First-principles data

Q: What does DFT (PBEsol) give for In4P2AsSb in P-4m2 (at 4 GPa)?
A: The dilatation ΔV/V is -6.063 %.

Task: estimate the DFT (PBEsol) result for the La-Ru-Pb compound LaRu3Pb2 in P6/mmm (at a pressure of 1.5 GPa).
Answer: dilatation ΔV/V -1.072 %